First-principles data

Formula; Space group; Case; Method; Result
FeRuPt4Ni4; P4mm; -0.75% biaxial strain in the (110) plane; r²SCAN; magnetization M 0.77 μB/atom
Li4CrFe3O8; P2/m; -2.4% biaxial strain in the (001) plane; r²SCAN; magnetization M 1.12 μB/atom
TiBr2I2; No. 65; +1.8% shear strain between [001] and [100]; HSE06+D3; "calculated min. direct gap 1.284 eV; mh* (harmonic average over directions) 1.507 m0; E(ε) − E(0) 0.101 meV per atom; τ 0.054 GPa"
NbWSe2Te2; No. 156; +1% biaxial strain in the (0001) plane, other dimensions held; r2SCAN+rVV10; calculated band-gap energy 0.00 eV